compound	case	functional	remark	result
indium zinc oxide (amorphous, 1 In per 5 Zn)	O atom (bonded to 1 In and 2 Zn; 3.05 Å from the defect) at interstitial H (charge -1; as a hydroxyl; nearest metals Zn at 2.3 Å, Zn at 2.5 Å, Zn at 2.5 Å, Zn at 2.5 Å and In at 2.8 Å)	LAK on r²SCAN geometries	such values missed their lab check; a learned potential made the glass; it may ionize in a larger cell; metals trap two of the electrons, and in HSE06 such forms are almost never as stable as charge +1; includes a lasting rearrangement of the glass	¹⁷O quadrupole coupling C_Q (eQV_zz/h) 3.20 MHz
gas-phase dissociation CoH(cod)⁺ (rearranged) → Co(cod)⁺ + H	cod: 1,5-cyclooctadiene	ωB97M-V//ωB97X-D3(BJ)	not checked against measurements; the double hybrid and the other functionals disagree; a ground state's spin is unsure; spin-contaminated	energy of dissociation at 0 K 1.60 eV
As-on-In defect near the interface of HfO2 on an In-terminated InAs(001) substrate	6.7 Å into the InAs from interface 2, the lower cation-terminated (001) face of InAs against HfO2, at a site bonded to 4 As, Fermi level at the VBM of InAs, against grey As and tetragonal In	HISS	one site in one model; a hybrid's energy for a metal is a doubtful reference; not checked against measurements	defect formation energy in charge state +2 1.27 eV; defect formation energy in charge state +1 1.72 eV; defect formation energy in charge state 0 2.46 eV
a-InGaZnO4 cooled at a rate of 3 × 10¹² K/s	H atom (neighbours Ga at 1.70 Å (which has 3 O), Zn at 1.79 Å (3 O), In at 2.41 Å (5 O); nearest O at 2.76 and 2.84 Å) at an O vacancy holding one H (charge +1; as H on metal; the missing O was bonded to 1 In, 1 Ga and 1 Zn; nearest metals Ga at 1.9 Å, Zn at 1.9 Å, In at 2.2 Å, Ga at 3.5 Å and Ga at 3.5 Å)	LAK on r²SCAN geometries	such values missed their lab check, which had only other elements; a learned potential made the glass	quadrupolar coupling C_Q(²H) 0.058 MHz; electric-field-gradient (EFG) asymmetry η 0.59
amorphous mixed oxide of indium, gallium and zinc in the atomic proportions 10:1:1	In atom (with a share of the trapped electrons; neighbours O at 2.00, 2.17, 2.30 and 2.65 Å; nearest metal In at 2.88 Å; 4.3 Å from the defect) at interstitial H (charge -1; as a hydroxyl; nearest metals In at 2.7 Å, In at 2.8 Å, In at 2.8 Å, In at 3.0 Å and In at 3.0 Å)	LAK ΔSCF on r²SCAN geometries	not checked against measurements; a learned potential made the glass; metals trap two of the electrons, and in HSE06 such forms are almost never as stable as charge +1; includes a lasting rearrangement of the glass; without the cell's charged background, about 0.2 eV higher per unit of positive charge	In 3d binding energy relative to the average for indium in the defect-free film -0.07 eV
gaseous V(SiH3)3	name: tris(silyl)vanadium	G0W0@ωB97X-D3(BJ)//ωB97X-D3(BJ)	not checked against measurements	ionization energy of occupied level 7, counted from the highest, degenerate levels grouped 11.1 eV; ionization energy of occupied level 8, counted from the highest, degenerate levels grouped 11.1 eV; ionization energy of occupied level 9, counted from the highest, degenerate levels grouped 11.2 eV; ionization energy of occupied level 10, counted from the highest, degenerate levels grouped 11.3 eV; ionization energy of occupied level 11, counted from the highest, degenerate levels grouped 12.7 eV; ionization energy of occupied level 12, counted from the highest, degenerate levels grouped 12.8 eV
(3OH + H2O)/GaN(0001) with one adsorbate on each top-layer Ga	Mo atom (in F6Mo; bonded to 6 F, and to O of the surface) of reacted MoF6 (turned into F6MoO (with O from the slab, on Ga)), 0.95 nm⁻² coverage	HSE06 ΔSCF on r²SCAN+rVV10 geometries	not checked against measurements; the slab has an unscreened polarization field; the surface is metastable, as it has a lower form; other products may be lower; less sure, as electrons probably drifted into a level that the hole pulls down; less sure for a transition metal in a compound	Mo 3d5/2 binding energy shift relative to Mo bonded to 6 F in gas-phase MoF6 -4.53 eV
aqueous cleavage of the Si-O bond of Si(C(CH3)3)(CH3)2-OSiH3 (a cluster model of a silylated oxide or low-k film) by acid hydrolysis with H3O⁺	explicit solvation by 3 extra waters, 1 molar etchant, direct channel, not via an adduct	r²SCAN-D4/SMD//B3LYP-D4	this method missed its lab check; probably too high, as the hydronium must stay beside the bond	maximum Gibbs energy rise from the reactants or any minimum to a later transition state at 25 °C 117.7 kJ mol⁻¹; per-bond log10 TST rate (rate in s⁻¹) for 1 M etchant at T = 25 °C -7.8